Calculated properties

[QSGW] SnPbSb2O8 (C2/m, no. 12): theoretical direct band gap = 4.409 eV